{"compound": "La₂Ag₄ZnPb", "space_group": "R-3m, rhombohedral", "method": "DFT-PBE", "density of states within about 0.2 eV of the Fermi level [states/eV per atom]": 0.435}
{"compound": "V₃RuCo₂Si₃", "space_group": "Imm2, orthorhombic", "system": "under biaxial strain of +2.4% in the (001) plane, other dimensions fixed", "method": "PW91", "density of states within about 0.2 eV of the Fermi level [states/eV per atom]": 0.545}
{"compound": "NiCu2Ag", "space_group": "P4/mmm", "method": "DFT-PBEsol", "remark": "doubtful", "density of states within about 0.2 eV of the Fermi level [states/eV per atom]": 0.503, "mean Fermi velocity [10⁵ m/s]": 5.209}
{"compound": "TiN", "system": "using the ZrN cell parameters", "method": "DFT-r2SCAN", "density of states within about 0.2 eV of the Fermi level [states/eV per atom]": 0.596, "mean Fermi velocity [10⁵ m/s]": 5.397}
{"compound": "Pb₃SiC₂", "space_group": "P3m1, trigonal", "method": "TPSS", "density of states within about 0.2 eV of the Fermi level [states/eV per atom]": 0.282}
{"compound": "TiTaWMo", "space_group": "Cmm2, orthorhombic", "system": "(010) plane strained biaxially by -0.8%", "method": "PW91", "density of states within about 0.2 eV of the Fermi level [states/eV per atom]": 1.015}
{"compound": "WMoAgAl₅", "space_group": "P4/mmm, tetragonal", "method": "optB88-vdW", "density of states within about 0.2 eV of the Fermi level [states/eV per atom]": 0.191}
{"compound": "GeSiCSn", "space_group": "Cm", "system": "+3% biaxial strain in the (001) plane", "method": "DFT-PBE", "density of states within about 0.2 eV of the Fermi level [states/eV per atom]": 0.090, "energy relative to the unstrained cell [meV/atom]": 15.79, "mean in-plane stress, positive in tension [GPa]": 4.360}
{"compound": "La2TiRuO6", "space_group": "P4/mmm", "method": "DFT-PBE", "density of states within about 0.2 eV of the Fermi level [states/eV per atom]": 0.284}
{"compound": "In3NSb2", "space_group": "P3m1", "method": "DFT-PBEsol", "density of states within about 0.2 eV of the Fermi level [states/eV per atom]": 0.266}
{"compound": "AgCu₂Sn", "space_group": "P4/mmm, tetragonal", "method": "WC", "density of states within about 0.2 eV of the Fermi level [states/eV per atom]": 0.307, "mean Fermi velocity [10⁵ m/s]": 10.78}
{"compound": "Pt₂SSeTe₂", "space_group": "Pm, monoclinic", "system": "(001) plane strained biaxially by +1%", "method": "optB88-vdW", "density of states within about 0.2 eV of the Fermi level [states/eV per atom]": 0.285, "energy relative to the unstrained cell [meV/atom]": 1.338, "mean in-plane stress, positive in tension [GPa]": 0.930}
{"compound": "rocksalt CrN", "method": "DFT-PBEsol", "remark": "not the ground state", "density of states within about 0.2 eV of the Fermi level [states/eV per atom]": 1.198, "mean Fermi velocity [10⁵ m/s]": 2.441, "spin polarisation near the Fermi level [%]": 59.00, "shear modulus (Hill average) [GPa]": 94.67, "Young's modulus (Hill average) [GPa]": 244.0, "elastic constant C12 [GPa]": 79.77, "observed": "Young's modulus = 400 GPa (298 K)"}
{"compound": "Sr₂HfNbO₆", "space_group": "I4/m, tetragonal", "system": "under biaxial strain of -2.25% in the (100) plane, other dimensions fixed", "method": "DFT-PBEsol", "density of states within about 0.2 eV of the Fermi level [states/eV per atom]": 0.227, "energy relative to the unstrained cell [meV/atom]": 19.62, "mean in-plane stress, positive in tension [GPa]": -10.83}
{"compound": "Ti", "space_group": "Im-3m", "method": "DFT-PBE", "density of states within about 0.2 eV of the Fermi level [states/eV per atom]": 2.315, "mean Fermi velocity [10⁵ m/s]": 2.930, "energy relative to the hcp structure [meV/atom]": 111.9}
{"compound": "alpha-Sn", "space_group": "Fd-3m, cubic", "method": "DFT (LDA)", "density of states within about 0.2 eV of the Fermi level [states/eV per atom]": 0.029, "shear modulus (Hill average) [GPa]": 27.81, "Young's modulus (Hill average) [GPa]": 69.36, "elastic constant C11 [GPa]": 72.33, "elastic constant C12 [GPa]": 32.37, "elastic constant C44 [GPa]": 34.71, "observed": "C11 = 69 GPa (cubic, single crystal), C12 = 29.3 GPa (semiconducting form), C44 = 36.2 GPa (gray tin, 300 K); Sn (I41/amd): shear modulus = 17.2 GPa; Sn (β, I41/amd): Young's modulus = 50 GPa"}
{"compound": "Ca₂ZnGe₃H₂", "space_group": "Pm, monoclinic", "method": "DFT-PBE", "density of states within about 0.2 eV of the Fermi level [states/eV per atom]": 0.032}
{"compound": "CdZnO₂", "space_group": "P-6m2, hexagonal", "method": "DFT-PBEsol", "density of states within about 0.2 eV of the Fermi level [states/eV per atom]": 0.024}
{"compound": "YZrCl2", "system": "sheet, +1.2% biaxial strain in its plane", "method": "DFT-PBE", "density of states within about 0.2 eV of the Fermi level [states/eV per atom]": 0.900, "energy relative to the unstrained cell [meV/atom]": 2.489, "mean in-plane stress, positive in tension [N/m]": 1.201}
{"compound": "SiSn", "space_group": "R3m, rhombohedral", "method": "r²SCAN+rVV10", "remark": "doubtful", "density of states within about 0.2 eV of the Fermi level [states/eV per atom]": 0.087}
{"compound": "VReS₄", "space_group": "P-6m2, hexagonal", "system": "(0001) plane strained biaxially by +3%", "method": "DFT (LDA)", "density of states within about 0.2 eV of the Fermi level [states/eV per atom]": 0.860}
{"compound": "B2 ScCd", "space_group": "Pm-3m", "method": "DFT-r2SCAN", "density of states within about 0.2 eV of the Fermi level [states/eV per atom]": 0.827, "mean Fermi velocity [10⁵ m/s]": 4.171, "shear modulus (Hill average) [GPa]": 37.09, "Young's modulus (Hill average) [GPa]": 95.32, "elastic constant C11 [GPa]": 95.67, "elastic constant C12 [GPa]": 63.03}
{"compound": "PtNi₃GeSi₃", "space_group": "Pm, monoclinic", "system": "+3% strain along the [100] axis, no transverse cell relaxation", "method": "DFT-PBEsol", "density of states within about 0.2 eV of the Fermi level [states/eV per atom]": 0.314, "energy relative to the unstrained cell [meV/atom]": 8.994, "uniaxial stress, positive in tension [GPa]": 7.093}
{"compound": "LiCa₂InO₄", "space_group": "P4/mmm, tetragonal", "method": "PBE+rVV10L", "density of states within about 0.2 eV of the Fermi level [states/eV per atom]": 0.118}
{"compound": "W3Ge2Si4", "space_group": "I4/mmm", "system": "+2.25% biaxial strain in the (001) plane", "method": "DFT-PBEsol", "density of states within about 0.2 eV of the Fermi level [states/eV per atom]": 0.129, "energy relative to the unstrained cell [meV/atom]": 20.43, "mean in-plane stress, positive in tension [GPa]": 10.19}
{"compound": "Na2TaBiO6", "space_group": "P4/mmm", "system": "+2% uniaxial strain along [100]", "method": "revPBE", "remark": "doubtful", "density of states within about 0.2 eV of the Fermi level [states/eV per atom]": 0.146}
{"compound": "δ1-MoN", "system": "(0001) plane strained biaxially by -1.5%", "method": "DFT-r2SCAN", "density of states within about 0.2 eV of the Fermi level [states/eV per atom]": 0.514, "mean Fermi velocity [10⁵ m/s]": 6.700}
{"compound": "HfMoN₂", "space_group": "P-6m2, hexagonal", "system": "(11-20) plane strained biaxially by +2.4%", "method": "DFT-PBE", "density of states within about 0.2 eV of the Fermi level [states/eV per atom]": 0.391, "mean in-plane stress, positive in tension [GPa]": 14.39}
{"compound": "PdNi₃Ge₄", "space_group": "Pm, monoclinic", "method": "DFT-PBE", "density of states within about 0.2 eV of the Fermi level [states/eV per atom]": 0.323}
{"compound": "RuCo₃N", "space_group": "C2, monoclinic", "method": "DFT-PBE", "density of states within about 0.2 eV of the Fermi level [states/eV per atom]": 1.262, "spin polarisation near the Fermi level [%]": -51.82, "largest spin moment on one atom [μB]": 1.448}
{"compound": "Cu₂InAl₃", "space_group": "Fmm2, orthorhombic", "system": "+1.5% shear, axes [001] and [010]", "method": "DFT-PBEsol", "density of states within about 0.2 eV of the Fermi level [states/eV per atom]": 0.348, "energy relative to the unstrained cell [meV/atom]": 0.598, "shear stress [GPa]": 0.769}
{"compound": "Zr₂CrB₂", "space_group": "P4/mbm, tetragonal", "method": "DFT-PBE", "remark": "not the ground state", "density of states within about 0.2 eV of the Fermi level [states/eV per atom]": 0.733, "spin polarisation near the Fermi level [%]": -47.34, "largest spin moment on one atom [μB]": 0.975}